Relaxed structures from a DFT study of Mn at the coincidence interface of Mo(110) with Ru(0001)

They can include metastable forms and reference structures, such as a clean host or a free molecule. Learned potentials proposed many of the starting structures, and made any amorphous part.

A slab (MnMo90Ru64, net moment 4.2 μB), relaxed in r2SCAN with the first 31 atoms held:
155
Lattice="-5.4571 -7.7175 0 11.8238 -2.5725 0 0 0 32.57" pbc="T T F"
Ru -0.761 -8.306 12.695
Ru -5.352 -7.652 12.705
Ru 6.519 -7.525 12.748
Ru 1.785 -7.045 12.729
Ru 4.373 -6.079 12.733
Ru -0.421 -5.485 12.729
Ru 6.843 -4.699 12.705
Ru 9.372 -3.754 12.748
Ru 4.515 -3.25 12.744
Ru -0.373 -2.723 12.733
Ru 2.247 -1.647 12.744
Ru 4.053 -8.742 12.829
Ru -2.884 -6.584 12.793
Ru 9.047 -6.485 12.829
Ru 7.027 -2.016 12.793
Ru 2.083 -4.283 12.865
Mo -3.232 -7.916 15
Mo 2.268 -7.928 15.035
Mo 4.991 -7.882 15.046
Mo 7.729 -7.918 15.009
Mo -0.414 -7.815 15.035
Mo 1.317 -5.367 15.029
Mo 6.769 -5.432 15.014
Mo -1.415 -5.324 15.035
Mo 4.04 -5.251 15.029
Mo 9.545 -5.314 15.046
Mo 0.519 -2.761 15.029
Mo 5.887 -2.788 15
Mo 11.263 -2.821 15.014
Mo 3.182 -2.73 15.032
Mo 8.598 -2.745 15.009
Mn 7.437 -6.337 4.503
Ru 5.668 -8.861 6.496
Ru 0.884 -8.393 6.505
Ru -3.887 -7.892 6.503
Ru 3.393 -7.259 6.51
Ru -1.384 -6.776 6.509
Ru 5.839 -6.128 6.509
Ru 1.116 -5.646 6.501
Ru -3.635 -5.214 6.487
Ru 8.416 -4.98 6.497
Ru 3.628 -4.544 6.502
Ru -1.164 -4.047 6.498
Ru 6.13 -3.407 6.492
Ru 1.325 -2.925 6.497
Ru 8.626 -2.287 6.503
Ru 3.845 -1.8 6.497
Ru -0.928 -1.314 6.515
Ru 4.071 -8.705 8.539
Ru -0.701 -8.228 8.514
Ru 6.582 -7.573 8.537
Ru 1.797 -7.086 8.521
Ru -0.458 -5.483 8.52
Ru 6.816 -4.826 8.521
Ru 2.039 -4.348 8.527
Ru -2.745 -3.889 8.548
Ru 4.53 -3.245 8.515
Ru -0.246 -2.757 8.526
Ru 7.046 -2.094 8.527
Ru 2.246 -1.635 8.514
Ru -0.003 -0.005 8.515
Ru -2.954 -6.613 8.552
Ru 4.28 -5.969 8.554
Ru 9.322 -3.7 8.553
Ru 5.651 -8.852 10.634
Ru 0.876 -8.37 10.633
Ru -3.842 -7.899 10.607
Ru 8.149 -7.75 10.624
Ru 3.372 -7.279 10.644
Ru -1.358 -6.781 10.636
Ru 5.91 -6.102 10.625
Ru 1.141 -5.615 10.607
Ru 8.411 -5.015 10.632
Ru 3.625 -4.544 10.643
Ru -1.164 -4.064 10.638
Ru 6.111 -3.354 10.601
Ru 1.318 -2.921 10.637
Ru 8.617 -2.288 10.629
Ru 3.819 -1.829 10.596
Ru -0.901 -1.282 10.632
Mo 6.792 -9.203 17.246
Mo -2.302 -6.62 17.243
Mo 7.699 -4.057 17.245
Mo 4.982 -4.046 17.247
Mo 1.341 -1.47 17.248
Mo 4.076 -1.465 17.246
Mo 6.798 -1.479 17.244
Mo 4.066 -9.2 17.252
Mo 0.434 -6.616 17.275
Mo 3.156 -6.614 17.258
Mo 5.886 -6.627 17.256
Mo 8.61 -6.625 17.254
Mo 10.431 -4.053 17.255
Mo -0.472 -4.048 17.259
Mo 2.252 -4.042 17.262
Mo -3.208 -7.908 19.474
Mo -0.478 -7.905 19.468
Mo 2.253 -7.911 19.474
Mo 4.978 -7.907 19.474
Mo 7.706 -7.912 19.471
Mo -1.394 -5.333 19.473
Mo 1.339 -5.336 19.479
Mo 4.069 -5.332 19.471
Mo 6.794 -5.34 19.469
Mo 9.525 -5.334 19.474
Mo 0.432 -2.761 19.472
Mo 3.162 -2.759 19.472
Mo 5.887 -2.763 19.474
Mo 8.612 -2.765 19.47
Mo 11.341 -2.766 19.468
Mo 1.337 -9.194 21.7
Mo 4.069 -9.195 21.703
Mo 6.796 -9.193 21.703
Mo -2.298 -6.624 21.7
Mo 0.43 -6.622 21.702
Mo 3.159 -6.622 21.706
Mo 5.886 -6.621 21.701
Mo 8.614 -6.621 21.703
Mo 10.435 -4.05 21.701
Mo -0.48 -4.049 21.705
Mo 2.249 -4.049 21.703
Mo 4.98 -4.049 21.701
Mo 7.707 -4.049 21.703
Mo 1.338 -1.474 21.701
Mo 4.068 -1.477 21.706
Mo -3.208 -7.907 23.946
Mo -0.48 -7.909 23.946
Mo 2.249 -7.908 23.945
Mo 4.977 -7.909 23.946
Mo 7.706 -7.908 23.944
Mo -1.389 -5.335 23.945
Mo 1.34 -5.334 23.947
Mo 4.068 -5.335 23.946
Mo 6.797 -5.335 23.946
Mo 9.524 -5.336 23.946
Mo 0.43 -2.763 23.946
Mo 3.159 -2.763 23.943
Mo 5.888 -2.762 23.946
Mo 8.615 -2.763 23.944
Mo 11.344 -2.762 23.946
Mo 1.34 -9.194 26.068
Mo 4.069 -9.193 26.069
Mo 6.796 -9.194 26.068
Mo -2.299 -6.621 26.067
Mo 0.43 -6.621 26.069
Mo 3.158 -6.621 26.067
Mo 5.888 -6.622 26.069
Mo 8.616 -6.621 26.069
Mo 2.247 -4.051 26.07
Mo -0.479 -4.049 26.067
Mo 4.976 -4.049 26.068
Mo 7.707 -4.05 26.068
Mo 10.434 -4.048 26.068
Mo 1.341 -1.478 26.067
Mo 4.068 -1.476 26.068
